Simulation summary

(001) Fe2PdNi6 surface (space group C2/m), 21.4 Å film
functional: r²SCAN
remark: doubtful: it includes the strain energy of another functional's geometry
surface energy: 2.76 J/m2

(11-20) ZnReF6 surface (space group R-3), 12.9 Å film
functional: r²SCAN
surface energy: 0.79 J/m2

(010) Ti3MoCo2Si3 surface (space group Amm2), 5.4 Å film
functional: r2SCAN+rVV10
surface energy: 2.85 J/m2

(110) V2Rh3 surface (space group Immm), 6.5 Å film
functional: r²SCAN
surface energy: 2.27 J/m2

CsSrBr3 (space group R-3), (10-11) surface, 13.4 Å film
functional: r²SCAN
surface energy: 0.20 J/m2

HfFe4Ge6 (space group I-42m), (001) surface, 8.6 Å film
functional: GGA-PBEsol
surface energy: 2.10 J/m2

(11-20) CoAl5 surface (space group P-3m1), 8.4 Å film
functional: r²SCAN
remark: doubtful: it includes the strain energy of another functional's geometry
surface energy: 1.34 J/m2

(100) IrNiSi surface (space group P4/nmm), 12.2 Å film
functional: PET-OMat-S (machine-learned potential)
remark: doubtful: the cell isn't fully relaxed
surface energy: 2.04 J/m2

Zr3Se (space group I-4), (110) surface, 7.8 Å film
functional: r²SCAN
surface energy: 1.47 J/m2

(10-11) Co2CuSn4 surface (space group R-3m), 10.5 Å film
functional: HSE
remark: doubtful: it includes the strain energy of another functional's geometry
surface energy: 1.09 J/m2

(101) Ti5Sb3 surface (space group I4/mcm), 4.8 Å film
functional: HSE
remark: doubtful: it includes the strain energy of another functional's geometry
surface energy: 0.99 J/m2

(001) ZrTaSi surface (space group I4/mmm), 21.9 Å film
functional: PET-OMat-S (machine-learned potential)
surface energy: 1.50 J/m2

LiNi2Si (space group Fm-3m), (110) surface, 9.7 Å film
functional: r2SCAN+rVV10
surface energy: 1.62 J/m2

(10-10) AuCuSn2 surface (space group P-3m1), 7.3 Å film
functional: GGA-PBEsol
surface energy: 0.84 J/m2

(100) HfSi2C3 surface (space group Imm2), 8.0 Å film
functional: HSE
surface energy: 2.07 J/m2

(010) Hg2ZnSeTe2 surface (space group Cm), 8.8 Å film
functional: PBEsol+D3
remark: doubtful: it includes the strain energy of another functional's geometry
surface energy: 0.44 J/m2

(010) In3BiTe surface (space group P2_1/m), 4.7 Å film
functional: r²SCAN
remark: doubtful: it includes the strain energy of another functional's geometry
surface energy: 0.17 J/m2

(001) Pd7Cu4In surface (space group P-1), 13.2 Å film
functional: SevenNet-0 (machine-learned potential)
surface energy: 1.42 J/m2

(11-20) LaRu surface (space group P6_3/mmc), 7.3 Å film
functional: r²SCAN
surface energy: 1.21 J/m2

(010) MgInBr3 surface (space group Pnma), 7.8 Å film
functional: r²SCAN
surface energy: 0.18 J/m2

(11-20) Hf4AlC2Te surface (space group P-6m2), 6.7 Å film
functional: HSE
remark: doubtful: it includes the strain energy of another functional's geometry
surface energy: 1.97 J/m2

(11-20) HfZrBiSb surface (space group P-3m1), 10.3 Å film
functional: BEEF-vdW
remark: doubtful: it includes the strain energy of another functional's geometry
surface energy: 1.12 J/m2

NaAuC2 (space group P4/mmm), (110) surface, 7.9 Å film
functional: GGA-PBEsol
surface energy: 0.18 J/m2

(10-11) AlB2-type scandium diboride surface (space group P6/mmm), 17.1 Å film
functional: HSE
remark: doubtful: it includes the strain energy of another functional's geometry
surface energy: 2.54 J/m2